Computed values

With DFT-LDA, we obtain for cubic BaTiO3 in Pm-3m (-0.8% biaxial strain in the (001) plane) a ΔE vs. the undeformed cell of 2.126 meV atom⁻¹ and a mean in-plane stress (negative in compression) of -3.250 GPa.
Calculations on ordered GaP0.5As0.5 in #8 (+3% uniaxial strain along [100]) with WC yield a ΔE vs. the undeformed cell of 6.981 meV atom⁻¹ and a stress along the uniaxial loading direction (positive for tension) of 3.402 GPa.
Calculations on a 2D sheet of MoReS4 (-1.6% biaxial strain in its plane) with MACE-MPA-0 (machine-learned potential) yield a ΔE vs. the undeformed cell of 9.982 meV atom⁻¹ and an average in-plane stress (tensile positive) of -3.393 N/m.
With DFT (PBEsol), we obtain for YScAlN3 in #156 (-1.6% biaxial strain in the (10-10) plane) a ΔE vs. the undeformed cell of 7.880 meV atom⁻¹ and a mean in-plane stress (negative in compression) of -6.970 GPa.
With SevenNet-0 (machine-learned potential), we obtain for Hf2ZrMoC4 in #12 (+4.5% shear strain between [100] and [010]) a ΔE vs. the undeformed cell of 13.51 meV atom⁻¹ and a shear component of the stress tensor of 8.002 GPa.
Calculations on SnGe2SiO8 in Imm2 (+3% biaxial strain in the (100) plane) with MACE-MPA-0 (machine-learned potential) yield a ΔE vs. the undeformed cell of 27.17 meV atom⁻¹ and a mean in-plane stress (negative in compression) of 13.64 GPa.
With rev-vdW-DF2, we obtain for ordered MoS0.25Te1.75 in #156 (+1.5% shear strain between [1-100] and [11-20]) a ΔE vs. the undeformed cell of 0.886 meV atom⁻¹ and a shear component of the stress tensor of 0.770 GPa.
With MACE-MPA-0 (machine-learned potential), we obtain for Ti2SiGe in Pmmm (-1% uniaxial strain along [001]) a ΔE vs. the undeformed cell of 0.372 meV atom⁻¹ and a stress along the uniaxial loading direction (positive for tension) of -0.752 GPa.